[HSE06 (partly with r²SCAN force constants) + T-matrix and Boltzmann transport] diamond (C), substitutional vanadium impurity, off-centre V configuration, q = +1, n_def = 1 × 10^20 cm^-3, phonon–electron scattering omitted (remark: the same calculation in r2SCAN missed its lab check on dopants that give free carriers; from a small supercell, whose images affect the defect strongly): κph at 300 K for a 20 nm phonon-boundary scattering length = 60.4 W/m·K, κph at 300 K for a 100 nm phonon-boundary scattering length = 151 W/m·K, κph at 300 K for a 1000 nm phonon-boundary scattering length = 285 W/m·K
[scalar-relativistic r²SCAN] isolated system of one neutral strontium atom and one neutral cesium atom, lowest electronic state identified: HOMO energy at 2.4 Å = -2.09 eV, HOMO energy at 2.6 Å = -2.24 eV, HOMO energy at 2.8 Å = -2.27 eV, HOMO energy at 3 Å = -2.22 eV, HOMO energy at 3.25 Å = -2.08 eV, HOMO energy at 3.5 Å = -1.95 eV
[CCSD(T)//ωB97X-D3(BJ)] gaseous Os(OH)3, name: trihydroxoosmium (remark: not checked against measurements; a ground state's spin is unsure): adiabatic electron affinity Eea = 1.35 eV, anion VDE = 1.43 eV
[LAK on r²SCAN geometries] glassy InGaZnO4, Ga atom (bonded to 5 O; 3.94 Å from the defect) at an O vacancy holding one H (charge +1; as H on metal; the missing O was bonded to 1 Ga and 2 Zn; nearest metals Zn at 1.8 Å, Zn at 2.6 Å, Ga at 3.5 Å, Zn at 3.6 Å and Zn at 3.6 Å) (remark: such values missed their lab check; a learned potential made the glass; includes a lasting rearrangement of the glass): ⁷¹Ga quadrupole coupling constant (C_Q) = 14.1 MHz
[HSE06] Si, substitutional technetium impurity, charge 0, spin 1/2, about D2d symmetry, nucleus: Si with 4 Si at 2.35 to 2.36 Å, 3.86 Å from the atom with the most spin, mean of 4 alike (remark: the isotropic part lacks core polarization): A_iso(²⁹Si) = -24.9 MHz, ²⁹Si anisotropic hyperfine parameter b (with A∥ = a + 2b) = -2.69 MHz
[r²SCAN] heavily Te-doped Si3Ge (P-4m2) with 2.08% substitution on the Ge sublattice (2.5×10²⁰ cm⁻³), ordered alloy phase, periodic dopants in the neutral charge state, undoped r2SCAN lattice vectors, spin-orbit effects omitted (remark: not checked against measurements): energy of the conduction valley at 0.33 of the way from Γ to Z relative to the band edge (undoped host) = 0.189 eV, change on doping in the energy of the conduction valley at 0.33 of the way from Γ to Z relative to the band edge = 0.081 eV
[transition-state theory on r²SCAN+rVV10] organosilica glass (SiCOH) with equimolar CH3 and Si (model composition Si22C22O33H66), reaction Si-O + H2O → Si-OH + H-O of one molecule with one Si-O bond, for one representative 1.62 Å Si–O bond, attacked Si coordinated by 3 O and 1 C, leaving O by 2 Si, Si–O–Si angle 168° (remark: not checked against measurements; the glass is a bond-switching model; may be several orders of magnitude too high; no tunnelling or back reaction): log10 of the rate constant in s⁻¹ from the pre-reaction complex at 25 °C = -11.2, log10 of the rate in s⁻¹, normalized per bond, at the equilibrium gas loading for 1 bar and 25 °C = -15.1
[RPBE] asymmetric 35.4° grain boundary (1 -4 1)/(-11 -4 5) (Σ27) in bcc Ta (remark: not checked against measurements): grain-boundary energy γGB = 1.27 J/m²
[rev-vdW-DF2] reaction Mo((CH3)3CN)2(N(CH3)2)* → Mo((CH3)3CN)2* + N(CH3)2* on Mo(110) (remark: this method missed its lab check): transition-state energy relative to the adsorbed reactant = 0.45 eV
[rev-vdW-DF2] step from cyclo[C(CHCH3)CHCH(O)CHCH]* and O* (initial state) to cyclo[C(CCH3)CHCH(O)CHCH]* and OH* (final state) on the Ru(10-11) facet (remark: this method missed its lab check; a lower path, on which other bonds change too, may exist): E_act vs. separately adsorbed reactants = 1.40 eV
[r²SCAN+rVV10] one Mg atom on a free-standing trigonal-prismatic (1H) MoSe2 monolayer missing one Se atom from its upper face, adatom arriving from the upper side, at its relaxed position: Bader charge of Mg = 1.49 e, site-projected moment of Mg (Hirshfeld scheme) = 0.08 μB, net spin moment = 2 μB, shortest Mg–Mo distance d_min = 2.80 Å
[r²SCAN] single oxygen vacancy near the interface between (100)-oriented orthorhombic Hf0.5Zr0.5O2 and the amorphous SiO2 beneath it, d = 3.3 Å from interface 2 into a-SiO2, local coordination 2 × Si (remark: one site in one model; shallow levels aren't counted): preferred charge state with EF at the top of the valence band of orthorhombic Hf0.5Zr0.5O2 = 2 e, stable charge state with the Fermi level at the CBM of orthorhombic Hf0.5Zr0.5O2 = 0.00 e
[r²SCAN + SOC + Boltzmann transport with a constant mean free path] Ca3Pb (Pm-3m), geometry optimized at the r²SCAN level (remark: the same calculation in r2SCAN missed its lab check; its Fermi surface is small, so slight doping could change this greatly; it has a gap, or nearly one, in some functional, so may be no metal; the lattice has imaginary phonons at 295 K in one or more functionals): 295 K ordinary Hall coeff. (low field, − for electrons, + for holes) = -15.2 ×10⁻¹⁰ m³/C
[PBEsol on r²SCAN+rVV10 geometries] perovskite BaTiO3 with 1 Ti replaced by Si in a supercell of 8 formula units, stress-free, space group Cm, pseudocubic axes a ≤ b ≤ c (remark: not checked against measurements; functionals give different space groups): mean Born dynamical charge of silicon in the a direction = 4.98 e, avg. Si Born effective charge (BEC, bb component) = 4.98 e, mean Si Born charge Z* parallel to the c axis = 4.21 e, mean Born dynamical charge of oxygen in the a direction = -3.03 e, avg. O Born effective charge (BEC, bb component) = -3.03 e, mean O Born charge Z* parallel to the c axis = -2.67 e
[harmonic transition-state theory on rev-vdW-DF2] reaction Ti(N(CH3)2)2(NH3)(Cp)* → Ti(N(CH3)2)2(Cp)* + NH3* on N/Ti-terminated TiN(100) (remark: this method missed its lab check on barriers): lg(k_fwd/s⁻¹) at 200 °C = 10.2, lg(k_fwd/s⁻¹) at 300 °C = 10.4, lg(k_fwd/s⁻¹) at 400 °C = 10.5, log10 of the reverse reaction rate per site in s⁻¹ at unit coverages and 300 °C = 0.7
[PBE0-D3(BJ) on r²SCAN+rVV10 geometries] borosilicate glass with a 4:15 molar ratio of boron to silicon (model composition Si30B8O72), reaction B-O + H2O → B-OH + H-O of one molecule with one B-O bond, attack on B bonded to 3 O, cleaving one 1.37 Å bond to O that bridges 2 B at 130°, site chosen for low product energy (remark: the same calculation in r2SCAN+rVV10 missed its lab check on reaction energies; the glass is a bond-switching model): energy change on reaction, starting from the free gas and the gas-free glass (negative when favoured) = -0.81 eV
[HSE06 ΔSCF on r²SCAN+rVV10 geometries] hydroxylated α-Al2O3(1-102) (4.1 terminal OH/nm², 4.1 bridging OH/nm²), C atom (in C3H9Si; bonded to 3 H and Si; one of 3 alike) of the adsorbed product of the step O-H* + SiMe3(NMe2) → O-SiMe3* + HNMe2, θ = 0.82 nm⁻² (remark: not checked against measurements; the product may have lower forms): C 1s binding energy shift vs. C bound to 3 H and Si in gas-phase DMATMS = -0.98 eV
[LAK on r²SCAN geometries] amorphous In-Ga-Zn oxide (In:Ga:Zn = 4:2:3), Ga atom (bonded to 4 O; 3.63 Å from the defect) at an O vacancy holding one H (charge -1; as H on metal; the missing O was bonded to 2 In and 2 Zn; nearest metals In at 2.1 Å, Zn at 2.2 Å, Zn at 2.3 Å, In at 2.4 Å and In at 2.8 Å) (remark: such values missed their lab check; a learned potential made the glass; it may ionize in a larger cell; metals trap two of the electrons, and in HSE06 such forms are almost never as stable as charge +1): ⁷¹Ga quadrupole coupling constant (C_Q) = 14.8 MHz
[HSE06-D3//r²SCAN+rVV10] HfCl4 adsorbed on GaN(0001), with three F for every four top Ga atoms, coverage 0.95 per nm², intact (remark: not checked against measurements; the slab has an unscreened polarization field; a bond of the surface opens): adsorption energy, negative when adsorption is favourable = -3.21 eV
[r²SCAN+rVV10] polar Pca2₁ HfO2 with cation-site fractions of 3.12% La and 3.12% Nb, 0 GPa, Hf30LaNbO64 quasirandom supercell, single configuration: volume per cation site = 33.44 Å3, mean displacement of the anions along the polar axis from the cubic fluorite positions = 0.285 Å
[PBE0-D3(BJ)] gas-phase reaction GeMe3(Me-amd) → GeMe2(Me-amd) + Me, Me-amd: N,N'-dimethylacetamidinato: enthalpy of bond dissociation at 298 K = 323.9 kJ/mol, entropy of reaction, ΔS_rxn (T = 298 K, P = 1 bar) = 172 J/(mol K)
[PBE0-D3(BJ)/SMD//B3LYP-D4] OH⁻ attack on a Ge(SiH3)(OH)2-SiH3 cluster representing SiGe with Ge–Si bond rupture in aqueous medium, explicit solvation by 3 further H2O, 1 mol dm⁻³ etchant, by an associative mechanism (remark: this method missed its lab check): free energy of the pre-reaction complex with respect to the isolated reactants at 25 °C = 7.0 kJ/mol, ΔG_TS1 referenced to the separate reactants (Ge–O bond making and H transfer, T = 25 °C) = 36.6 kJ/mol, G(first intermediate, adduct) − G(separated reactants) at 25 °C = 31.9 kJ/mol, Gibbs free energy change ΔG on going from the separated reactants to the second TS (Ge–Si scission) at 25 °C = 72.3 kJ/mol, ΔG(separated reactants → Int2) at 25 °C, with the bond cleaved and a new substituent on the central atom = 69.7 kJ/mol, free energy of the H-transfer transition state TS3 relative to the isolated reactants at 25 °C = 74.6 kJ/mol
[RPBE ΔSCF on r²SCAN+rVV10 geometries] bare RuAl(110) surface, surface Al atom (bonded to 6 Ru and 3 Al, and to F of the adsorbate; level with the adsorbate-free surface's top heavy atom) beside reacted HF (split into F (on Al and Ru) and H (on Ru)), θ = 1.00 nm⁻² (remark: its lab check passed, but had no case like this; its calibration, in a metal, may not carry over; other products may be lower): Al 2p3/2 core-level binding energy (CLBE, Fermi-level reference, aligned to one measured peak) = 72.67 eV
[rev-vdW-DF2] AlH3Cl(ads) → AlH2Cl(ads) + H(ads) on IrAl(110) with mixed Al/Ir termination (remark: this method puts whole depositions too far uphill; a bond is so stretched that an adsorbate may be little more than its pieces): reaction energy at infinite separation of the adsorbed species = -0.62 eV
[optB86b-vdW] bilayer of GaSe-type In2SSe (Se-In-In-S from the bottom) on InSe in AbbA CaaC stacking, registry given bottom first, anions in caps, strained to a shared lattice constant a (remark: not checked against measurements; sensitive to the choice of valence shells): stacking energy relative to AbbA BccB = -0.39 meV per unit cell, d_int (distance between the layers' facing atomic planes) = 3.028 Å
[one-shot HSE06 on r²SCAN+rVV10 orbitals and geometries] isolated slab with 5 metal-atom layers built from bulk ferroelectric Pca21 HfO2 in the (111) orientation, polar direction [001], 1×2 periodicity, OH⁻/H⁺ adsorbed on the positive/negative surface, 1 of each ion per 90 Å² cell (remark: not checked against measurements; sensitive to the arrangement of H; the k-mesh can miss a band edge): ionization energy at the positive polar face = 6.55 eV, ionization energy (IE) at the face with negative polarization charge = 7.46 eV, electron affinity χ of the positively poled surface = 1.55 eV, EA (negative polar face) = 2.47 eV, calculated Eg (counting any surface states) = 4.99 eV
[r²SCAN] amorphous In-Ga-Zn oxide (In:Ga:Zn = 2:3:1), O atom (bonded to 2 Ga and 1 Zn; 3.07 Å from the defect) (the higher in shift of 2 such) at an O vacancy holding one H (charge +1; as H on metal; the missing O was bonded to 1 In and 2 Ga; nearest metals Ga at 1.8 Å, In at 2.2 Å, Ga at 2.9 Å, Ga at 3.4 Å and Ga at 3.6 Å) (remark: not checked against measurements; a learned potential made the glass; includes a lasting rearrangement of the glass; without the cell's charged background, about 0.2 eV higher per unit of positive charge; with the core hole its sign may differ): ΔEB(O 1s, initial state) with respect to the pristine-film O average = 0.16 eV, defect-induced initial-state shift in the O 1s binding energy of the same atom = 0.08 eV
[ωB97X-D3(BJ)] gaseous CoH(OH)(CO)3: electric dipole magnitude = 2.28 D
[transition-state theory on CCSD(T)//PBE0-D3(BJ) with Lindemann falloff] the gas-phase reaction CH3CH2OH → C2H4 + H2O (remark: the same calculation in ωB97M-V missed its lab check on main-group rates): log10 k (s⁻¹) at 300 °C in 100 Pa N2 = -11.8
[CCSD(T)//ωB97X-D3(BJ)] gas-phase dissociative ionization e⁻ + SnMe(vinyl) → SnMe + C2H3⁺ + 2 e⁻ (remark: not checked against measurements): thermochemical reaction threshold ΔE(0 K) = 11.42 eV
[transition-state theory on HSE06-D3(BJ)//r²SCAN+rVV10] a-Si3N4 with an areal density of 4.3 per nm² for NH2 and 4.3 per nm² for NH, reaction [C11H19O2]* + HfCp(NMe2)3 → NMe2* + [C11H19O2]Hf(C5H5)(NMe2)2 (HfCp(NMe2)3 = (cyclopentadienyl)tris(dimethylamido)hafnium) at a full inhibitor layer of 2,2,6,6-tetramethyl-3,5-heptanedione (enol) (bound by Hthd + NH2* → C11H19O2* + NH3; 1.7 per nm²), 10 Pa gas pressure, 1.16 nm² cell (remark: not checked against measurements; from a constrained structure, not a true saddle; its edge-sharing tetrahedra may be unusually reactive; one patch of a glass that a learned potential made; the slab has a lower form; with estimated vibrations): decadic logarithm of the rate coefficient in s⁻¹ for reaction out of the adsorbed state at 250 °C = -64.5
[r²SCAN+rVV10] Hf0.5Zr0.5O2 with the monoclinic P21/c structure, Mg acceptors on 6.25% of the cation sublattice, O-site vacancies (3.12%) providing charge compensation, polar-phase (111) in-plane lattice, ε∥ = 0%, this phase in its lowest-energy epitaxial orientation, single quasirandom Hf15Zr15Mg2O62 supercell (remark: the monoclinic phase is strongly distorted): average dynamical charge of Mg, Born (transverse) = 2.26 e, average dynamical charge of Hf, Born (transverse) = 5.15 e, average dynamical charge of Zr, Born (transverse) = 5.25 e, average dynamical charge of O, Born (transverse) = -2.59 e